First-principles data

| formula | symmetry | system | functional | distance of the chromium atom from its nominal lattice position [Å] |
|---|---|---|---|---|
| diamond-cubic Ge | Fd-3m | substitutional chromium, neutral defect with 2 unpaired electrons | r²SCAN | 0.00 |